amorphous mixed oxide of indium, gallium and zinc in the atomic proportions 5:1:6, Ga atom (neighbours O at 1.81, 1.82 and 1.84 Å; H at 1.67 Å; nearest metal In at 3.12 Å; 1.66 Å from the defect) at an O vacancy holding two H (charge +2; as one H on metal and a hydroxyl; the missing O was bonded to 2 In and 1 Ga; nearest metals Ga at 1.7 Å, In at 2.1 Å, Zn at 3.2 Å, In at 3.3 Å and Zn at 3.4 Å) / LAK ΔSCF on r2SCAN geometries (remark: not checked against measurements; a learned potential made the glass; without the cell's charged background, about 0.2 eV higher per unit of positive charge) / core-level Ga 2p binding-energy shift (relative to its element's mean in the defect-free film) 0.35 eV
clean CoSi2(111) surface with Si–Co–Si trilayer termination, C atom (bonded to O and W; one of 4 alike) of intact adsorbed W(CO)6, surface concentration Γ = 0.91 nm⁻² / PBEsol ΔSCF on r2SCAN+rVV10 geometries (remark: its lab check passed, but had no case like this; partly dissociated, with a bond stretched by over 18%; at best metastable, as a reacted form is lower) / core-level C 1s binding energy (from the Fermi level, calibrated to one measured line) 285.87 eV
alpha-gallium nitride, gallium-site tungsten, total magnetic moment 1 μB for q = +2 and 2 μB for q = +1 / HISS + one-dimensional multiphonon theory with HSE06 coupling (remark: other routes probably dominate; such values missed their lab check badly, and real capture can be far faster) / direct multiphonon capture cross-section at 300 K (electron capture at charge +2) 4.5e-19 cm²
gas-phase dissociative ionization e⁻ + ZnCl(OEt) → Zn(OEt) + Cl⁺ + 2 e⁻ / B2GP-PLYP-D3(BJ)//ωB97X-D3(BJ) (remark: not checked against measurements) / thermochemical threshold energy at 0 K 17.31 eV